Computed values

Q: What does r2SCAN+rVV10 give for a Cl-on-S substitution (next to 4 Zn) in HgZn2S2Se (space group R3m) (1 in every 8 substituted)?
A: The theoretical widest gap near the Fermi level is 0.210 eV and the theoretical gap between filled and empty levels is 0.000 eV.